First-principles data

crystal & space group & case & method & result \\
\hline
Sc$_{4}$CSe$_{3}$ & Cmmm & - & WC & volume 17.9 Å³/atom \\
Pd$_{5}$Sn & R32 & fixed Au$_{5}$Sn cell & r2SCAN meta-GGA & mean distance to the nearest neighbour 2.948 Å; mean distance from the Pd site to its 12 nearest neighbours 2.963 Å \\